Relaxed structures from a DFT study of interstitial H near the interface of ZrO2/SiO2 on Si(001)

They can include metastable forms and reference structures, such as a clean host or a free molecule. Learned potentials proposed many of the starting structures, and made any amorphous part.

A periodic cell (H9O260Si244Zr66, charge +1), relaxed in HSE06:
579
Lattice="10.8885 10.8885 0 -10.8885 10.8885 0 1.0815 -0.3679 38.1182" pbc="T T T"
O -2.568 8.102 0.221
O -8.035 13.608 0.162
O 2.846 13.606 0.157
O -2.563 18.988 0.225
Si -1.43 9.259 0.291
Si -6.859 14.731 0.306
Si 4.023 14.729 0.292
Si -1.435 20.153 0.304
Si 1.596 1.721 0.437
Si 2.004 7.048 0.395
Si 1.596 12.602 0.442
Si 2.001 17.947 0.437
Si -3.689 6.967 0.521
Si -6.785 9.386 0.464
Si 4.103 9.382 0.455
Si -3.688 17.856 0.525
Si -1.718 3.565 0.64
Si -3.388 12.675 0.609
Si 7.491 12.681 0.592
Si -1.716 14.453 0.65
Si 0.242 8.141 1.571
Si 0.235 19.041 1.591
Si 3.022 5.453 1.736
Si -8.063 10.941 1.652
Si -2.411 10.895 1.743
Si 2.827 10.934 1.651
Si 8.465 10.903 1.74
Si -5.222 13.664 1.687
Si 5.662 13.667 1.68
Si 3.029 16.336 1.746
Si -2.583 5.379 1.825
Si -5.254 8.186 1.776
Si 5.632 8.186 1.775
Si -2.582 16.268 1.829
Si 0.098 2.754 1.871
Si 0.102 13.64 1.877
Si -1.105 6.787 3.02
Si -9.363 9.536 3.034
Si 1.524 9.527 3.025
Si -6.621 12.264 3.009
Si 4.267 12.264 3.005
Si -1.109 17.677 3.029
Si 1.555 4.151 3.088
Si 4.336 6.792 3.149
Si -3.857 9.564 3.077
Si 7.026 9.566 3.076
Si 1.557 15.037 3.093
Si -1.111 1.288 3.211
Si -3.972 4.104 3.18
Si -6.547 6.792 3.154
Si -1.106 12.173 3.216
Si -3.969 14.991 3.185
Si -7.979 8.184 4.411
Si -2.485 8.158 4.398
Si 2.908 8.184 4.409
Si -5.262 10.911 4.411
Si 5.625 10.913 4.411
Si -7.966 13.626 4.404
Si 2.925 13.622 4.406
Si -2.489 19.05 4.4
Si -2.545 2.704 4.457
Si 0.21 5.482 4.463
Si -10.64 10.836 4.523
Si 0.253 10.83 4.522
Si -2.542 13.591 4.46
Si 0.211 16.37 4.465
Si -5.248 5.461 4.564
Si 5.637 5.462 4.562
Si -1.161 4.087 5.795
Si 4.247 4.077 5.829
Si -3.833 6.83 5.83
Si 1.564 6.839 5.803
Si 7.051 6.831 5.83
Si -6.606 9.538 5.786
Si -1.155 9.491 5.822
Si 4.28 9.539 5.785
Si -3.909 12.247 5.805
Si 6.979 12.248 5.804
Si -9.288 12.258 5.813
Si 1.602 12.254 5.813
Si -1.16 14.974 5.797
Si 4.248 14.964 5.83
Si 1.565 17.728 5.805
Si -1.157 20.382 5.822
Si -2.528 10.882 7.139
Si 8.359 10.883 7.139
Si 0.208 2.726 7.157
Si -2.498 5.444 7.19
Si 2.906 5.469 7.161
Si -5.23 8.187 7.163
Si 0.205 8.153 7.191
Si 5.657 8.188 7.163
Si -7.941 10.902 7.184
Si 2.948 10.901 7.186
Si -5.254 13.613 7.165
Si 0.21 13.612 7.157
Si 5.635 13.613 7.166
Si -2.499 16.333 7.188
Si 2.907 16.357 7.161
Si 0.204 19.043 7.19
Si -1.176 1.359 8.5
Si -3.891 4.078 8.523
Si 1.557 4.112 8.515
Si -6.597 6.806 8.515
Si 4.291 6.807 8.516
Si -9.32 9.525 8.523
Si -3.864 9.543 8.527
Si 1.569 9.525 8.524
Si 7.024 9.544 8.527
Si -1.176 12.247 8.5
Si -6.578 12.263 8.549
Si -3.892 14.967 8.522
Si 1.557 15 8.515
Si -1.147 6.803 8.563
Si 4.311 12.262 8.55
Si -1.148 17.691 8.561
Si 2.95 2.781 9.862
Si -5.243 5.443 9.886
Si 0.209 5.439 9.913
Si 5.645 5.443 9.886
Si -7.939 8.178 9.884
Si -2.524 8.174 9.904
Si 2.95 8.178 9.886
Si 8.364 8.174 9.903
Si -5.197 10.908 9.896
Si 0.166 10.866 9.853
Si 5.692 10.908 9.898
Si 11.054 10.866 9.853
Si -2.543 13.593 9.881
Si 8.346 13.593 9.881
Si 2.95 13.67 9.863
Si 0.208 16.328 9.912
Si 1.559 1.376 11.098
Si 1.558 12.265 11.098
Si -1.204 4.082 11.223
Si -3.903 6.813 11.245
Si 1.584 6.818 11.246
Si 6.986 6.813 11.245
Si -6.534 9.529 11.226
Si 4.355 9.529 11.227
Si -1.205 14.971 11.223
Si 1.584 17.707 11.245
Si 4.313 4.103 11.296
Si -1.185 9.536 11.29
Si 9.704 9.536 11.289
Si -3.864 12.244 11.313
Si 7.025 12.244 11.314
Si 4.313 14.991 11.296
Si -7.922 10.971 12.426
Si 2.966 10.972 12.426
Si 0.173 2.651 12.459
Si 0.171 13.54 12.46
Si -2.552 5.462 12.599
Si 2.965 5.514 12.634
Si 0.218 8.172 12.604
Si -2.552 16.351 12.6
Si 2.964 16.403 12.634
Si 0.218 19.061 12.604
Si -5.207 8.175 12.663
Si 5.682 8.175 12.664
Si -2.559 10.848 12.725
Si 8.33 10.847 12.725
Si -5.214 13.617 12.684
Si 5.675 13.617 12.684
Si 1.53 4.041 13.734
Si 1.529 14.93 13.734
Si -9.222 9.603 13.768
Si 1.667 9.604 13.768
Si -1.16 6.817 13.956
Si -6.613 12.201 13.953
Si -1.105 12.21 13.956
Si 4.276 12.203 13.954
Si 9.786 12.21 13.954
Si 7.013 15.01 14.049
Si -1.16 17.706 13.958
Si -6.635 6.916 14.081
Si 4.255 6.916 14.082
Si -3.877 15.01 14.051
Si -3.884 9.476 14.179
Si 7.006 9.477 14.18
Si 2.621 2.518 15.095
Si 0.042 5.178 15.089
Si 2.62 13.408 15.095
Si 0.042 16.067 15.091
Si 0.564 0.186 15.188
Si -2.164 2.968 15.214
Si -7.61 8.774 15.242
Si 3.281 8.776 15.239
Si 0.563 11.074 15.186
Si -2.166 13.858 15.217
Si -5.029 5.763 15.347
Si -5.793 10.4 15.254
Si 5.097 10.402 15.253
Si 5.86 5.763 15.35
Si -2.646 7.845 15.498
Si 8.243 7.845 15.501
O 1.563 1.396 15.633
O 1.562 12.284 15.632
O -1.051 4.085 15.696
O -1.051 14.974 15.697
O -3.824 6.765 15.8
O 7.065 6.765 15.801
H 0.823 5.802 16.18
H 0.823 16.689 16.182
O 3.048 3.328 16.44
O 3.043 14.219 16.44
O 0.322 10.252 16.589
O -2.721 13.101 16.557
O 8.171 13.096 16.552
O 0.322 21.142 16.591
O 2.502 8.66 16.712
H -5.515 10.828 16.655
H 5.373 10.828 16.655
O 2.496 19.544 16.713
O 5.148 5.39 16.769
O 5.146 16.277 16.764
O -1.977 8.098 16.989
O -1.98 18.986 16.995
Si 1.297 9.369 17.554
Si 1.295 20.258 17.558
Si 2.588 3.394 17.985
O -0.844 5.935 18.044
Si 2.588 14.284 17.986
O -4.411 14.425 17.993
O 6.476 14.419 17.981
O -0.842 16.827 18.049
O 1.073 4.003 18.118
Si -3.013 13.616 18.058
Si 7.875 13.611 18.052
O 1.075 14.896 18.127
Si 5.321 4.646 18.179
Si -1.089 7.525 18.23
O 0.349 8.26 18.25
Si 5.322 15.53 18.173
Si -1.094 18.415 18.238
O 0.342 19.156 18.259
O -1.659 3.497 18.532
O -1.656 14.389 18.535
O -8.234 12.804 18.609
O 2.652 12.804 18.607
O 3.827 4.212 18.669
Si -0.381 4.513 18.679
O -8.91 10.268 18.719
O 1.974 10.268 18.719
O 3.83 15.099 18.668
Si -0.38 15.405 18.686
O -3.368 12.395 19.031
O 7.515 12.391 19.024
O -4.948 5.568 19.354
O 5.932 5.573 19.363
Si -8.827 11.653 19.549
Si 2.059 11.653 19.548
O -1.844 7.774 19.676
O -1.854 18.656 19.683
O 0.558 1.25 19.945
O 0.558 12.141 19.948
O 6.66 10.106 20.049
O -4.225 10.111 20.053
O -0.168 4.74 20.26
Si -3.341 11.459 20.329
Si 7.545 11.454 20.321
O -0.172 15.632 20.268
O -1.76 11.139 20.568
O 9.126 11.136 20.557
Si -4.513 5.2 20.869
O -7.952 11.488 20.898
O 2.936 11.486 20.895
Si -4.514 16.089 20.875
Si -0.484 1.026 21.13
Si -0.481 11.917 21.137
O -3.064 4.567 21.169
O -3.065 15.45 21.162
Si -1.672 8.008 21.273
Si -1.687 18.89 21.282
Zr -4.9 8.814 21.354
Zr 5.984 8.811 21.355
O -5.599 15.052 21.523
O 5.286 15.052 21.511
O -4.537 6.666 21.579
O 6.353 6.663 21.591
O -0.512 8.968 21.681
O -3.823 12.13 21.712
O 7.064 12.127 21.704
O -0.522 19.849 21.682
O 3.264 5.772 21.772
O 3.261 16.662 21.762
Zr -1.156 4.473 21.874
Zr -1.165 15.364 21.88
O -0.844 2.411 21.959
O -6.74 8.248 21.983
O 4.148 8.244 22
O -0.842 13.302 21.967
O -1.544 6.601 22.127
O -3.028 8.569 22.076
O 7.85 8.574 22.085
O -1.562 17.487 22.142
O 2.856 3.167 22.24
O 2.846 14.057 22.231
Si 3.903 4.378 22.284
O 1.556 7.692 22.265
Si 3.897 15.265 22.27
O 1.557 18.586 22.254
O 0.198 0.294 22.411
O 0.207 11.188 22.418
Si 3.024 7.191 22.487
Si 3.025 18.084 22.472
O -5.481 10.278 22.658
O 5.405 10.274 22.658
Zr -7.754 11.934 22.808
Zr 3.126 11.931 22.805
O 0.4 4.804 23.234
Zr 0.702 9.236 23.216
O 0.398 15.702 23.238
Zr 0.699 20.128 23.206
Zr -3.292 6.638 23.384
O -8.288 9.974 23.37
O 2.599 9.977 23.373
Zr -3.31 17.526 23.41
Zr -4.302 11.758 23.604
Zr 6.583 11.757 23.594
O -6.013 12.819 23.671
O 4.869 12.816 23.657
O 1.616 1.828 23.826
O 1.619 12.724 23.839
O 3.868 4.595 23.94
O -4.408 5.02 23.935
O 3.869 15.481 23.928
Zr -0.444 1.557 24.037
O -2.027 4.885 24.018
Zr -0.445 12.444 24.042
O -2.029 15.767 24.03
O -4.413 15.913 23.958
O -4.992 7.614 24.14
O -2.466 12.892 24.102
O 8.421 12.893 24.093
O 3.352 18.099 24.14
O 3.348 7.209 24.153
O 5.889 7.614 24.165
Zr -6.44 9.213 24.223
Zr 4.449 9.208 24.23
Zr 1.859 14.736 24.248
Zr 1.86 3.84 24.253
Zr -0.459 6.035 24.824
O 0.576 7.846 24.786
O -0.242 10.635 24.843
O 10.641 10.636 24.839
Zr -0.468 16.919 24.83
O 0.57 18.733 24.774
O -2.168 7.449 24.868
O -2.168 18.325 24.893
O -4.651 10.165 24.985
O 6.251 10.166 24.981
Zr 5.036 5.935 25.114
Zr 7.525 14.511 25.135
Zr 5.062 16.823 25.075
O -7.166 11.2 25.209
O 3.726 11.204 25.213
Zr -3.37 14.513 25.151
O 0.119 3.077 25.355
O 0.116 13.977 25.355
O 1.379 5.49 25.559
O -4.31 12.581 25.622
O 6.575 12.584 25.609
O 1.378 16.383 25.559
Zr -6.351 13.084 25.817
Zr 4.535 13.082 25.801
O 2.719 3.029 25.998
O 2.718 13.938 26.011
Zr 2.145 7.322 26.138
O -7.173 8.76 26.137
O 3.711 8.769 26.141
O -5.292 14.906 26.073
O 5.604 14.905 26.063
Zr 2.137 18.225 26.106
O -4.189 6.283 26.461
O 6.705 6.282 26.479
O 3.755 6.033 26.645
O -2.278 9.769 26.629
O 3.755 16.892 26.605
O -1.11 6.007 26.702
O 8.631 9.739 26.661
O -1.095 16.9 26.724
Zr -2.579 7.589 26.878
Zr 8.316 7.561 26.905
Zr -0.358 10.428 26.909
Zr 10.542 10.447 26.906
Zr -4.072 10.659 26.861
Zr 6.842 10.653 26.851
O 1.488 0.79 27.005
O -2.884 3.752 27.037
O 1.293 9.141 27.015
Zr -7.842 10.468 27.038
Zr 3.042 10.471 27.042
O 1.483 11.685 27.012
O 1.283 20.018 27.007
O -2.892 14.637 27.052
O -0.948 1.471 27.164
O -0.943 12.359 27.16
Zr 0.936 13.623 27.237
Zr 0.949 2.736 27.256
O -6.169 11.789 27.471
O 4.71 11.819 27.473
O -4.396 8.849 27.706
O 6.473 8.865 27.701
Zr -4.348 4.909 28.017
Zr -4.382 15.796 28.034
O -0.901 7.943 28.129
O 1.895 6.876 28.192
O 1.958 17.774 28.153
O -0.898 18.782 28.226
O -0.491 3.929 28.33
O -3.622 12.028 28.308
O 7.263 12.035 28.296
O -0.49 14.807 28.332
O 2.256 3.767 28.454
Zr -1.999 13.365 28.548
Zr 8.9 13.379 28.545
O 2.243 14.652 28.494
Zr 3.433 16.337 28.503
Zr 3.362 5.476 28.643
O -5.97 14.566 28.623
O 4.898 14.623 28.628
O -2.852 6.187 28.679
O -2.853 17.054 28.696
Zr -0.917 5.88 28.874
Zr -0.924 16.738 28.904
O -5.699 6.402 28.986
O 5.209 6.405 28.995
O -8.082 9.684 29.025
O 2.805 9.688 29.03
O -0.276 10.331 29.013
O 10.645 10.324 29.004
Zr 0.835 8.52 29.129
Zr 0.864 19.393 29.114
Zr 5.599 12.754 29.342
Zr -5.284 12.769 29.359
O 0.89 1.881 29.532
Zr -5.119 8.349 29.549
Zr 5.767 8.339 29.538
O 0.849 12.753 29.546
O -3.574 14.348 29.57
O 7.302 14.343 29.551
O -5.483 10.496 29.822
O 5.405 10.545 29.825
O -7.161 12.401 30.041
O 3.697 12.423 30.027
O 0.156 6.959 30.258
O 0.336 17.735 30.252
Zr 2.342 2.97 30.36
O -1.662 12.728 30.442
O 9.242 12.73 30.429
Zr 2.27 13.816 30.351
H 1.751 16.8 30.365
O 2.863 5.114 30.521
O 7.385 8.246 30.523
O 2.581 16.26 30.479
O -3.521 8.225 30.56
Zr -7.282 10.368 30.691
Zr 3.611 10.383 30.684
Zr 10.888 11.364 30.741
Zr -0.043 11.337 30.766
O -1.335 4.625 30.938
O 0.905 9.364 31.048
O -1.287 15.506 30.957
O 0.917 20.224 31.036
O -6.452 8.494 31.095
O 4.446 8.518 31.075
O 5.876 13.341 31.404
O -5.033 13.38 31.423
Zr -2.96 14.128 31.583
Zr 7.932 14.127 31.57
O 1.947 0.852 31.77
O 1.894 11.771 31.77
O 1.071 3.686 31.856
O 1.116 14.58 31.927
O 3.632 14.456 32.023
Si -3.194 8.411 32.13
Si 7.736 8.421 32.089
O 3.53 3.408 32.218
Si -0.297 4.495 32.158
Si -0.274 15.38 32.2
O -3.846 4.914 32.266
Zr 0.26 7.887 32.334
O -3.797 15.821 32.27
O -1.679 18.749 32.299
O 2.424 7.234 32.436
O -1.73 7.858 32.381
Zr 0.3 18.788 32.365
O -3.461 9.948 32.53
O 7.498 9.96 32.494
O -1.044 10.941 32.46
O 9.903 10.982 32.458
O 2.438 18.105 32.504
Zr 2.531 5.197 32.642
Si 4.826 13.552 32.628
Si -6.056 13.491 32.69
O 0.355 5.83 32.776
O -3.064 12.597 32.819
O 7.852 12.606 32.812
Zr 2.565 16.094 32.759
O 0.369 16.719 32.821
O 6.565 7.594 32.925
O -7.7 9.847 32.896
O 3.217 9.891 32.87
O -4.383 7.578 32.95
O -6.647 12.014 33.048
O 4.15 12.129 33.015
Si -2.503 11.126 33.13
Si 8.436 11.141 33.113
O 4.764 5.982 33.15
Zr -6.79 7.998 33.19
Zr 4.067 7.983 33.163
Si -8.157 11.378 33.168
Si 2.695 11.397 33.156
O 4.73 16.845 33.185
O -1.092 3.609 33.289
Si -4.506 5.93 33.301
Si 6.409 5.958 33.284
O -1.085 14.482 33.307
O -5.46 14.189 34.036
O 5.374 14.226 34.007
O 0.282 8.718 34.128
O 0.277 19.626 34.144
O 1.912 0.8 34.486
O 1.886 11.673 34.489
O 2.442 5.239 34.594
O -3.687 5.828 34.701
O -2.637 10.959 34.749
O 8.275 10.966 34.732
O 2.434 16.11 34.675
O -3.683 16.734 34.7
Si -0.888 3.445 34.944
O 3.409 7.643 35.005
Si -0.896 14.324 34.965
O 3.436 18.517 35.037
O 0.633 2.891 35.296
O 0.626 13.769 35.312
O -1.635 7.46 35.441
O 8.806 13.396 35.449
O -1.628 18.348 35.441
O 3.487 2.529 35.52
O -1.25 4.911 35.505
O -2.092 13.388 35.465
O 3.472 13.404 35.51
Si 5.095 13.676 35.541
O -1.255 15.796 35.514
Si 1.96 1.947 35.644
Si 2.441 6.477 35.636
Si -0.147 8.14 35.569
O 6.205 12.472 35.645
Si -5.778 13.676 35.569
Si -0.151 19.043 35.585
Si -2.402 6.055 35.686
Si 7.815 12.143 35.743
O -4.688 12.456 35.709
Si 1.947 12.815 35.653
Si -2.404 16.946 35.688
Si 2.448 17.384 35.688
Si -3.079 12.131 35.772
O 0.933 6.992 35.912
O 0.941 17.906 35.927
O -0.091 9.213 36.81
O -5.454 14.673 36.817
O 5.419 14.664 36.798
O -0.1 20.116 36.823
O 1.883 1.238 37.096
O 2.867 5.91 37.093
O 1.88 12.107 37.103
O 2.854 16.803 37.139
O -3.036 6 37.175
O -3.035 16.894 37.178
O -2.745 11.676 37.271
O 8.118 11.696 37.252
H -0.164 3.621 37.426
H -5.062 9.585 37.365
H 5.831 9.589 37.362
H -0.163 14.507 37.434
O -6.793 7.89 38.111
O 4.1 7.886 38.091
